DFT (LDA) gives the (100) face of TiSi2-type titanium digermanide (film 6.2 angstroms in thickness) a surface energy per unit area of 1.9 J/m^2.
DFT-PBEsol gives the (110) face of bronze-phase titanium dioxide (film 3.6 angstroms in thickness) a surface energy per unit area of 0.6 J/m^2. Measurements on TiO2 (rutile, P42/mnm) find a mean surface energy of 2.2 J/m² (anhydrous surface).
PET-OMAD-S (machine-learned potential) predicts that the (10-10) face of Sc2GaN3 (P-3m1) (film 5.5 angstroms in thickness) has a surface energy per unit area of 2.1 J/m^2.
DFT-PBEsol predicts that the (010) face of ScCu2InO4 (C2/m) (film 4.9 angstroms in thickness) has a surface energy per unit area of 1.1 J/m^2.
PET-MAD-S 1.6 (machine-learned potential) predicts that the (010) face of ordered InBr0.5I0.5 (Amm2) (film 7.0 angstroms in thickness) has a surface energy per unit area of 0.2 J/m^2.
WC gives the (11-20) surface of PbMgSe2 (R-3m) (4.1 Å film) (remark: doubtful: it includes the strain energy of another functional's geometry) a surface energy per unit area of 0.4 J/m^2.
DFT-PBEsol gives the (11-20) face of YZnPO (R-3m) (film 7.7 angstroms in thickness) a surface energy per unit area of 1.1 J/m^2.
PET-MAD-S 1.6 (machine-learned potential) gives the (10-10) face of hcp aluminum (film 9.8 angstroms in thickness) a surface energy per unit area of 1.0 J/m^2. As measured, Al (fcc, Fm-3m) has a mean surface energy of 1.1 J/m².
PBEsol+D3(BJ) predicts that the (001) face of rock-salt rubidium fluoride (film 14.0 angstroms in thickness) has a surface energy per unit area of 0.4 J/m^2.
MACE-MPA-0 (machine-learned potential) gives the (100) face of ordered Mg0.2Zn0.8S (I-4) (film 8.6 angstroms in thickness) a surface energy per unit area of 0.8 J/m^2.
DFT-PBEsol predicts that the (11-20) face of NiAs-type SnCu (P63/mmc) (film 6.2 angstroms in thickness) has a surface energy per unit area of 1.0 J/m^2.
DFT-PBEsol predicts that the (11-20) face of Cu5Zn2 (R-3m) (film 5.3 angstroms in thickness) (remark: doubtful: it includes the strain energy of another functional's geometry) has a surface energy per unit area of 2.1 J/m^2.
DFT (r2SCAN) predicts that the (110) face of LiPd2Sn (Fm-3m) (film 4.4 angstroms in thickness) has a surface energy per unit area of 0.9 J/m^2.
DFT-PBEsol predicts that the (100) face of Mn2Fe2Co (C2/m) (film 17.2 angstroms in thickness) has a surface energy per unit area of 3.3 J/m^2.
DFT (r2SCAN) gives the (0001) face of Mn3Ir (P63/mmc) (film 6.1 angstroms in thickness) (remark: doubtful: it includes the strain energy of another functional's geometry) a surface energy per unit area of 3.0 J/m^2.
DFT-PBEsol gives the (100) face of mercury telluride (I-4m2) (film 11.8 angstroms in thickness) a surface energy per unit area of 0.2 J/m^2.
DFT-PBE gives the (010) face of BaSnS2 (P21/c) (film 12.0 angstroms in thickness) (remark: doubtful: it includes the strain energy of another functional's geometry) a surface energy per unit area of 0.2 J/m^2.
DFT-PBEsol predicts that the (010) face of ordered W0.5Mo0.5Ge0.5Si1.5 (Amm2) (film 9.2 angstroms in thickness) (remark: doubtful: it includes the strain energy of another functional's geometry) has a surface energy per unit area of 2.3 J/m^2.
SevenNet-l3i5 (machine-learned potential) predicts that the (010) surface of AgCuO2 (C2/m) (8.5 Å film) has a surface energy per unit area of 1.2 J/m^2.
DFT-PBE gives the (001) face of Sc2Pt (Pnma) (film 4.1 angstroms in thickness) a surface energy per unit area of 1.1 J/m^2.
PBE+D3 predicts that the (11-20) face of lithium niobate-type zinc metagermanate (film 5.1 angstroms in thickness) (remark: doubtful: it includes the strain energy of another functional's geometry) has a surface energy per unit area of 1.2 J/m^2.
rVV10 gives the (001) surface of ThB12 (Fm-3m) (11.3 Å film) (remark: doubtful: it includes the strain energy of another functional's geometry) a surface energy per unit area of 3.7 J/m^2.
DFT-PBE gives the (11-20) face of FeNiSi4 (R-3m) (film 5.7 angstroms in thickness) (remark: doubtful) a surface energy per unit area of 1.5 J/m^2.
PET-MAD-S 1.6 (machine-learned potential) gives the (11-20) face of ordered Ga0.5Al0.5P0.5Sb0.5 (R3m) (film 4.1 angstroms in thickness) a surface energy per unit area of 0.6 J/m^2.
rev-vdW-DF2 gives the (100) face of FeB-type hafnium monosilicide (Pnma) (film 3.4 angstroms in thickness) (remark: doubtful: it includes the strain energy of another functional's geometry) a surface energy per unit area of 2.6 J/m^2.
DFT (r2SCAN) gives the (001) face of B20 nickel monosilicide (P213) (film 8.9 angstroms in thickness) a surface energy per unit area of 0.9 J/m^2.
PET-OMAD-S (machine-learned potential) predicts that the (010) surface of PdSe2 (Pa-3) (6.3 Å film) has a surface energy per unit area of 0.3 J/m^2.
WC predicts that the (001) surface of rock-salt NbC (Fm-3m) (11.2 Å film) (remark: doubtful: it includes the strain energy of another functional's geometry) has a surface energy per unit area of 1.7 J/m^2. In the lab, NbC (Fm-3m) shows a mean surface energy of 2.35 J/m².
DFT-PBEsol predicts that the (110) surface of FeNi2 (Pmmm) (4.0 Å film) has a surface energy per unit area of 2.3 J/m^2.
WC gives the (100) face of TiFeSb4 (I422) (film 10.0 angstroms in thickness) (remark: doubtful: it includes the strain energy of another functional's geometry) a surface energy per unit area of 0.8 J/m^2.
DFT-PBEsol gives the (010) face of HfNiGeSi (P21/m) (film 7.3 angstroms in thickness) a surface energy per unit area of 1.9 J/m^2.
LAK predicts that the (100) surface of Ag2PdO2 (Immm) (10.7 Å film) (remark: doubtful: it includes the strain energy of another functional's geometry) has a surface energy per unit area of 1.2 J/m^2.